Computed values

Compound; System; Theory; Remark; Result
amorphous multicomponent oxide with In, Ga and Zn cations in a mole ratio of 5:1:6; "Zn atom (bonded to 4 O; 3.09 Å from the defect) at an O vacancy holding one H (charge +1; as H on metal; the missing O was bonded to 1 In and 2 Zn; nearest metals Zn at 1.9 Å, Zn at 2.0 Å, In at 2.3 Å, Zn at 2.8 Å and Zn at 3.1 Å)"; HSE06 on r²SCAN geometries; "such values missed their lab check; a learned potential made the glass; includes a lasting rearrangement of the glass"; quadrupole coupling C_Q of ⁶⁷Zn 22.2 MHz
amorphous In-Ga-Zn oxide (In:Ga:Zn = 1:1:2); "Zn atom (bonded to 4 O; 2.52 Å from the defect) at an O vacancy holding one H (charge -1; as H on metal; the missing O was bonded to 2 Ga and 1 Zn; nearest metals Ga at 1.5 Å, Ga at 1.7 Å, Zn at 2.1 Å, Zn at 3.2 Å and Zn at 3.4 Å)"; HSE06 on r²SCAN geometries; "such values missed their lab check; a learned potential made the glass; metals trap two of the electrons, and in HSE06 such forms are almost never as stable as charge +1; the sign means little, as η is near 1"; quadrupole coupling C_Q of ⁶⁷Zn 15.5 MHz
amorphous multicomponent oxide with In, Ga and Zn cations in a mole ratio of 1:1:4; "Zn atom (with a share of the trapped electrons; neighbours O at 2.01, 2.02 and 2.03 Å; nearest metal Zn at 2.59 Å; 4.01 Å from the defect) at interstitial H (charge -1; as a hydroxyl; nearest metals Zn at 2.3 Å, Zn at 2.5 Å, Zn at 2.5 Å, Zn at 2.6 Å and Ga at 2.9 Å)"; LAK on r²SCAN geometries; "such values missed their lab check; a learned potential made the glass; it may ionize in a larger cell; metals trap two of the electrons, and in HSE06 such forms are almost never as stable as charge +1; includes a lasting rearrangement of the glass; the sign means little, as η is near 1"; "quadrupole coupling C_Q of ⁶⁷Zn -13.2 MHz; field-gradient asymmetry η 0.98"
a-InZnO (In:Zn = 5:1); Zn atom (bonded to 4 O at 1.93 to 1.98 Å), melt-quench model no. 7, without defects; HSE06 on r²SCAN geometries; "such values missed their lab check; a learned potential made the glass"; quadrupole coupling C_Q of ⁶⁷Zn 12.1 MHz